| compound | space group | theory | remark | result | experiment |
|---|---|---|---|---|---|
| elpasolite Cs2NaYBr6 | Fm-3m | r2SCAN+rVV10 | - | density 4.04 g/cm³; energy above competing phases -11 meV/atom; cohesive energy 3.70 eV/atom | Cs2NaYBr6 (Fm-3m): density 3.9 g/cm³ (Ce-doped) |
| Tl knocked out of GaAs at +2% strain | - | VASP (LDA) | - | displacement threshold 10.7 eV; least electron energy that displaces 620 keV; barrier against return 0.143 eV; pair's relaxation volume 0.199 Å³ | - |
| Be4LaCsN4 | P4/nbm | r2SCAN+rVV10 | - | density 4.41 g/cm³; energy above competing phases -24 meV/atom; cohesive energy 5.17 eV/atom | - |
| lanthanum fluorosulfide | P4/nmm | r2SCAN | - | elongation of the equilibrium shape 1; flatness of the equilibrium shape 1.19; share of the equilibrium shape on its main form of face 41 %; mean surface energy of the equilibrium shape 0.72 J/m²; formation energy of a 5 nm particle -3.348 eV per atom; sphericity of the equilibrium shape 0.93 | - |
| crystal of germanium grown at 900 °C with gallium impurities at a density of 10^18.9 cm⁻³ | - | Our DFT code (r2SCAN) | an upper limit | log10 of the compensating charge per cm³ 12 | - |
| 20 µm of 3C-SiC, doped to 7e15 cm⁻³ | - | VASP (PBE) | - | breakdown voltage 490 V; peak field at breakdown 1.09 MV/cm; field at which electrons ionise 10⁴ times per cm 1.08 MV/cm | - |
| 4H-SiC, doped with 10^17.2 cm⁻³ Al, grown at 1300 °C with anion share 0.5 and 10^−1 bar of hydrogen, annealed at 1200 °C | - | VASP (PBEsol with hybrid band edges) | hydrogen from H2 or its compound with the anion, whichever gives it the lower chemical potential | log10 of the holes per cm³ 15.38; log10 of the compensating charge per cm³ 12.14; log10 of the solubility per cm³ 18.64; supersaturation -0.861 eV | - |
| Ta4Si3As5 | P-42m | r2SCAN | - | formation energy -0.48 eV/atom | - |